[PBEsol on HSE06 geometries] BN (space group F-43m), O on N's site next to a vacancy of B, charge +1, spin 3/2, about C3v symmetry, nucleus: B with 4 N at 1.56 Å, 3.82 Å from the atom with the most spin, mean of 6 alike (remark: a state with opposed spins is lower; not HSE06's ground state): isotropic ¹¹B hyperfine coupling constant = 0.44 MHz, b(¹¹B) (A∥ = a + 2b) = 0.33 MHz, ¹¹B quadrupolar coupling constant CQ = 0.04 MHz, atomic spin population (Voronoi partitioning) = 0.005 electrons
[PBEsol on HSE06 geometries] 4H-silicon carbide (space group P63mc), Ge-B pair (GeSi–BC), 4H polytype, charge +1, spin 1, on the hexagonal site of Si and the quasi-cubic site of C, about C1 symmetry, nucleus: B with 3 Si at 1.93 to 2.00 Å and 1 Ge at 2.04 Å, part of the defect and with the most spin (remark: the ground state is unsure): isotropic ¹¹B hyperfine coupling constant = 8.16 MHz, b(¹¹B) (A∥ = a + 2b) = -6.86 MHz, ¹¹B quadrupolar coupling constant CQ = -1.44 MHz, atomic spin population (Voronoi partitioning) = 0.393 electrons
[DD-PBE0 on HSE06 geometries] rock-salt magnesium oxide, Na-B pair (NaMg–BMg), charge +1, spin 1/2, about C1 symmetry, nucleus: B with 3 O at 1.38 to 1.41 Å and 3 Mg at 2.41 to 2.45 Å, part of the defect, 2.96 Å from the atom with the most spin: isotropic ¹¹B hyperfine coupling constant = -0.09 MHz, b(¹¹B) (A∥ = a + 2b) = 0.88 MHz, ¹¹B quadrupolar coupling constant CQ = 3.59 MHz, atomic spin population (Voronoi partitioning) = -0.001 electrons